Simulation summary

Formula  System  Theory  Remark  ΔE_seg for the lowest-energy segregation site, bulk Rh interstitial reference (negative = attractive) [eV]
N at the Σ5 (001) twist GB in fcc Rh  one solute atom per 0.72 nm²  RPBE  the same calculation in r2SCAN missed its lab check  -0.93
B at the coincidence interface of Rh(111) with O-terminated α-quartz SiO2(0001)  one solute atom per 0.81 nm², matched at 13:4 surface cells, rotated by 13.9°, SiO2 strained by -1.5% and -1.5%  r²SCAN  not checked against measurements; an idealized interface, with no sites tried inside the SiO2  -2.73